PBEsol predicts that Sr2ZnAl3 [Cm] (remark: without LO-TO splitting) has an ω_max(Γ) of 298 cm^-1.
TM gives TiNiPd2 [P4/mmm] (at 3 GPa) a V/N of 13.4 Å3/atom.
r2SCAN gives ScGaWO6 [P-31c] a highest Γ-point phonon frequency of the simulation cell of 820.3 cm^-1.
LDA predicts that SrMnIrP2 [I-4m2] has a N(E) within ~0.2 eV of E_F of 0.523 states/eV per atom.
M06-2X predicts that tetragonal HfO2 (shear strain of +1.8% between the [001] and [110] directions) has a calculated band gap of 9.30 eV. When unstrained HfO2 (monoclinic, P21/c) is measured, the band gap is 5.8 eV.
PET-MAD-S 1.6 (machine-learned potential) gives Sr2SeS2 [C2/m] a Hill shear modulus of 11.51 GPa, an aggregate Young's modulus Y (VRH) of 31.93 GPa, a Hill-averaged Poisson ratio of 0.387, a polycrystalline longitudinal elastic wave velocity v_l of 4.023 km s⁻¹, a v_t (polycrystal) of 1.725 km s⁻¹ and a Debye characteristic temperature from elastic data of 192.7 K.
HSE06 gives Au2ZnSiS4 [Pmn21] (-3.6% biaxial strain in the (001) plane, other dimensions held) a lowest q = 0 optical phonon frequency ν_opt (minus sign if imaginary) of -37.28 cm^-1.
AM05 predicts that Ti2Ni [I4/mmm] (at the lattice parameters of Ti2Au) has a calculated band gap of 0.00 eV.
HSE06 predicts that Zn2SiO4 [I-42m] (at 3 GPa) has a calculated minimum direct band gap of 5.256 eV. As measured, Zn2SiO4 (willemite, R-3) at ambient pressure has a band gap of 5.4 eV.
AM05 predicts that MoPt3Al2 [P4/mmm] has a formation energy from the elements of -0.74 eV/atom.
HSE06+D3(BJ) predicts that AuCN [P6mm] has a calculated band gap of 1.64 eV.
HSE06 gives Li2MgZnAs2 [P-4m2] a formation energy from the elements of -0.73 eV/atom.